Task: estimate the PBE result for trigonal InAlN₂ (P3m1).
Answer: lattice constant a 3.337 Å and lattice constant c 5.507 Å

Task: estimate the PBEsol result for monoclinic Sc₃In₂N₅ (C2/m).
Answer: lattice constant a 10.58 Å, lattice constant b 3.232 Å and lattice constant c 7.884 Å

Task: estimate the PBEsol result for trigonal AgIn (P3m1).
Answer: lattice constant a 3.176 Å, lattice constant c 9.319 Å, density 9.085 g/cm³, mean distance to the nearest neighbour 2.869 Å and shortest distance between two atoms 2.821 Å

Task: estimate the PBEsol result for a Hg-for-Ag substitution (HgAg) in rhombohedral Li₄AgInSn₂ (R3̄m) (substituted fraction x = 1/4).
Answer: lattice constant a 4.660 Å, lattice constant c 22.87 Å, mean distance from the doped site to its 8 nearest neighbours 2.841 Å and change in volume per atom 1.084 %

Task: estimate the PBEsol result for a Hg-for-Ga substitution (HgGa) in trigonal Al₂GaNP₂ (P3m1) (substituted fraction x = 1/4).
Answer: lattice constant a 3.652 Å, lattice constant c 9.098 Å, mean distance from the doped site to its 4 nearest neighbours 2.444 Å and change in volume per atom 1.881 %

Task: estimate the PBEsol result for a P-for-As substitution (PAs) (8-fold site) in rhombohedral RbCd₄As₃ (R3̄m) (substituted fraction x = 1/12).
Answer: lattice constant a 4.463 Å, lattice constant c 36.56 Å, mean distance from the doped site to its 8 nearest neighbours 2.859 Å and change in volume per atom -0.599 %

Q: What does PBE give for trigonal MgZnTe₂ (P3m1)?
A: The lattice constant a is 4.473 Å, the lattice constant c is 7.385 Å, the density is 4.475 g/cm³, the mean distance to the nearest neighbour is 2.716 Å and the shortest distance between two atoms is 2.683 Å.

Task: estimate the PBEsol result for Mo4GaSe4S4 (Cm).
Answer: lattice constant a 11.94 Å, lattice constant b 7.017 Å and lattice constant c 6.928 Å

Q: What does PBE give for a C-for-N substitution (CN) (site 2 of 4) in rhombohedral InGa₅N₆ (R3) (substituted fraction x = 1/12)?
A: The lattice constant a is 5.687 Å, the lattice constant c is 16.10 Å, the mean distance from the doped site to its 4 nearest neighbours is 2.020 Å and the change in volume per atom is 0.816 %.

Q: What does r²SCAN give for a P-for-Se substitution (PSe) (site 1 of 2) in orthorhombic Pb₅SSe₄ (Immm) (with 25% phosphorus)?
A: The lattice constant a is 4.260 Å, the lattice constant b is 6.030 Å, the lattice constant c is 21.66 Å, the mean distance from the doped site to its 6 nearest neighbours is 2.945 Å and the change in volume per atom is -3.841 %.

Q: What does PBEsol give for Cd substituting for Sc in ScGaN2 (R-3m) (1 in 7)?
A: The lattice constant a is 3.108 Å, the lattice constant c is 14.91 Å, the mean distance from the doped site to its 6 nearest neighbours is 2.300 Å and the change in volume per atom is 1.265 %.

Task: estimate the PBE result for trigonal InAl₂NP₂ (P3m1).
Answer: lattice constant a 3.731 Å, lattice constant c 9.454 Å, density 3.566 g/cm³, mean distance to the nearest neighbour 2.268 Å and shortest distance between two atoms 2.198 Å

When CuO (tenorite, C2/c) is measured, the density is 6.5 g/cm³.
Task: estimate the r²SCAN result for CuO (P42/mmc).
Answer: lattice constant a 2.899 Å, lattice constant c 5.134 Å, density 6.121 g/cm³, mean distance to the nearest neighbour 1.936 Å and shortest distance between two atoms 1.936 Å

Q: What does PBE give for a S-for-Cl substitution (S_{Cl}) in hexagonal RbVCl₃ (P6₃/mmc) (with 5.56% sulfur)?
A: The lattice constant a is 7.171 Å, the lattice constant c is 6.113 Å, the mean distance from the doped site to its 2 nearest neighbours is 2.364 Å and the change in volume per atom is -0.981 %.

Task: estimate the PBE+D3(BJ) result for trigonal InGa₃Se₂S₂ (P3m1).
Answer: lattice constant a 3.750 Å and lattice constant c 15.81 Å

Q: What does LDA give for Pd2SnGe (Pmn21)?
A: The lattice constant a is 3.580 Å, the lattice constant b is 6.090 Å, the lattice constant c is 6.239 Å, the density is 9.867 g/cm³, the mean distance to the nearest neighbour is 2.545 Å and the shortest distance between two atoms is 2.480 Å.